First-principles data

r²SCAN+rVV10 gives a freestanding Hf0.5Zr0.5O2 membrane with (111) faces and 2 cation layers, derived from the centrosymmetric Pbcn polymorph (pristine surface, alternating planes of hafnium and zirconium, indexed using lattice parameters 4.9, 5.7 and 5.2 Å) (remark: the same calculation in HSE06 missed its lab check; it may have no barrier to the lower form; only metastable; the k-mesh can miss a band edge) an ionisation energy (from the bulk band edge, face with the higher vacuum level) of 7.57 eV and an ionisation energy (from the bulk band edge, face with the lower vacuum level) of 7.35 eV.